Calculated properties

HISS predicts that Ag$_2$Cu$_4$MoTi (P$\bar{4}$m2) has an electronic density of states near the Fermi level (within about 0.2 eV) of 0.326 states/eV per atom, a spin polarization ratio near the Fermi energy of -13.72 % and a maximum spin magnetic moment on a single atom of 3.010 μB.
optB86b-vdW predicts that Ge$_2$Ni$_2$PtTi (P4mm) has an electronic density of states near the Fermi level (within about 0.2 eV) of 1.077 states/eV per atom.
HSE06 predicts that FeMn$_2$Ni$_4$Pt (Pmmm) (remark: not the ground state; doubtful: it relaxed to a cell whose proportions differ from the given one's by over 8%) has an electronic density of states near the Fermi level (within about 0.2 eV) of 0.267 states/eV per atom, a spin polarization ratio near the Fermi energy of -12.40 % and a maximum spin magnetic moment on a single atom of 4.077 μB.
r2SCAN gives Zr3Co2Cu (P4/mmm) an electronic density of states near the Fermi level (within about 0.2 eV) of 0.955 states/eV per atom.
PBEsol predicts that HfMoSi$_4$Zr$_4$ (P4/m) has an electronic density of states near the Fermi level (within about 0.2 eV) of 0.477 states/eV per atom.
PBEsol predicts that In$_3$Se (R$\bar{3}$m) has an electronic density of states near the Fermi level (within about 0.2 eV) of 0.381 states/eV per atom, a ⟨v$_F$⟩ of 9.269 10⁵ m/s and a total-energy difference E − E_Imm2 of -28.10 meV atom⁻¹.
WC gives TiFe2Al (P4/mmm) (-0.75% biaxial strain in the (100) plane) an electronic density of states near the Fermi level (within about 0.2 eV) of 1.246 states/eV per atom, a ⟨v$_F$⟩ of 1.931 10⁵ m/s, a spin polarization ratio near the Fermi energy of -12.64 % and a maximum spin magnetic moment on a single atom of 0.092 μB.
OFR2 predicts that Cu$_4$Hg$_5$Mn (P4/mmm) (biaxially strained by -1.2% in the (001) plane) has an electronic density of states near the Fermi level (within about 0.2 eV) of 0.337 states/eV per atom, a spin polarization ratio near the Fermi energy of -16.15 % and a maximum spin magnetic moment on a single atom of 3.976 μB.
r2SCAN gives AgAl$_5$Cu$_2$Ni$_2$ (C2/m) an electronic density of states near the Fermi level (within about 0.2 eV) of 0.267 states/eV per atom.
r2SCAN gives Y3CuAg2Al3 (P-62m) an electronic density of states near the Fermi level (within about 0.2 eV) of 0.477 states/eV per atom.
PBEsol predicts that Co$_3$Fe$_3$Pt$_2$ (Fmmm) has an electronic density of states near the Fermi level (within about 0.2 eV) of 1.004 states/eV per atom, a spin polarization ratio near the Fermi energy of -44.04 % and a maximum spin magnetic moment on a single atom of 2.711 μB.
MS1 gives Ag$_4$Co$_3$Cu (P2/m) an electronic density of states near the Fermi level (within about 0.2 eV) of 0.408 states/eV per atom, a spin polarization ratio near the Fermi energy of -33.55 % and a maximum spin magnetic moment on a single atom of 2.150 μB.
HSE06 gives VRe2 (Fd-3m) an electronic density of states near the Fermi level (within about 0.2 eV) of 0.432 states/eV per atom, a spin polarization ratio near the Fermi energy of -17.79 % and a maximum spin magnetic moment on a single atom of 1.974 μB.
PBEsol+SOC gives Fe$_3$Ni (Pm$\bar{3}$n) an electronic density of states near the Fermi level (within about 0.2 eV) of 1.179 states/eV per atom, a maximum spin magnetic moment on a single atom of 2.487 μB and a magnitude of the largest atomic orbital magnetic moment of 0.057 μB.
rSCAN gives LaPd$_6$Zr (P4/mmm) (-0.75% strain applied along the [100] axis) an electronic density of states near the Fermi level (within about 0.2 eV) of 0.173 states/eV per atom.
rev-vdW-DF2 predicts that AgI4 (C2/m) (remark: doubtful: the average over energy may be far from the value at the Fermi level itself, and can even change the other way) has an electronic density of states near the Fermi level (within about 0.2 eV) of 0.581 states/eV per atom.
r2SCAN gives Ni$_3$W (P6$_3$/mmc) (+3.6% biaxial (11$\bar{2}$0) strain at constant perpendicular cell length) an electronic density of states near the Fermi level (within about 0.2 eV) of 0.873 states/eV per atom, an E$_{strain}$ of 49.65 meV atom⁻¹ and a mean biaxial stress (tension positive) of 17.77 GPa.
PBEsol gives Cu3Au-type Ni$_3$Pt (biaxially strained by -1% in the (111) plane) an electronic density of states near the Fermi level (within about 0.2 eV) of 1.621 states/eV per atom, a ⟨v$_F$⟩ of 2.535 10⁵ m/s, a spin polarization ratio near the Fermi energy of -59.49 %, a maximum spin magnetic moment on a single atom of 0.667 μB, a MAE per atom (> 0 for easy axis) of -0.040 meV atom⁻¹ and a MCA energy density (+ easy axis, − easy plane) of -0.550 MJ/m³.
LDA predicts that CsCl-type AlIr has an electronic density of states near the Fermi level (within about 0.2 eV) of 0.299 states/eV per atom.
PBEsol gives Fe$_2$Mn$_3$NiPt$_2$ (Pmm2) an electronic density of states near the Fermi level (within about 0.2 eV) of 1.053 states/eV per atom, a spin polarization ratio near the Fermi energy of 19.82 % and a maximum spin magnetic moment on a single atom of 2.837 μB.
WC gives ZnIr2Ge (Fm-3m) an electronic density of states near the Fermi level (within about 0.2 eV) of 0.408 states/eV per atom.
optB88-vdW predicts that Ag$_2$Ga$_3$Sn (C2/m) has an electronic density of states near the Fermi level (within about 0.2 eV) of 0.406 states/eV per atom.
PBEsol predicts that Mn$_3$TaV$_2$ (P4/mmm) has an electronic density of states near the Fermi level (within about 0.2 eV) of 0.359 states/eV per atom.
WC predicts that Cu$_7$Ru (Fm$\bar{3}$m) has an electronic density of states near the Fermi level (within about 0.2 eV) of 0.676 states/eV per atom.
mBEEF gives CrMn$_3$Ni$_2$ (Amm2) (at p = 4 GPa) an electronic density of states near the Fermi level (within about 0.2 eV) of 1.231 states/eV per atom.
OFR2 predicts that PPt$_5$Ti (P4/mmm) has an electronic density of states near the Fermi level (within about 0.2 eV) of 0.594 states/eV per atom.
PBEsol predicts that Sn2Pb7Si (Cm) (at 2 GPa) has an electronic density of states near the Fermi level (within about 0.2 eV) of 0.193 states/eV per atom.
PBEsol gives MoTi$_2$ (C2/m) an electronic density of states near the Fermi level (within about 0.2 eV) of 1.170 states/eV per atom.
rev-vdW-DF2 predicts that H$_4$Ti (C2/c) (at p = 2 GPa) has an electronic density of states near the Fermi level (within about 0.2 eV) of 0.099 states/eV per atom.
PBEsol gives IrNi$_2$Ta (P4/mmm) an electronic density of states near the Fermi level (within about 0.2 eV) of 0.361 states/eV per atom, a ⟨v$_F$⟩ of 2.540 10⁵ m/s, a G$_{VRH}$ of 133.2 GPa, an aggregate Young's modulus Y (VRH) of 344.5 GPa, a C11 of 423.1 GPa and a C12 of 241.6 GPa.
PBEsol predicts that C$_2$MoNb (P$\bar{6}$m2) has an electronic density of states near the Fermi level (within about 0.2 eV) of 0.514 states/eV per atom, a ⟨v$_F$⟩ of 3.581 10⁵ m/s, a G$_{VRH}$ of 170.3 GPa, an aggregate Young's modulus Y (VRH) of 435.1 GPa, a C11 of 524.9 GPa and a C12 of 230.8 GPa.
r2SCAN predicts that Mo$_3$N$_4$W (C2/m) has an electronic density of states near the Fermi level (within about 0.2 eV) of 0.412 states/eV per atom.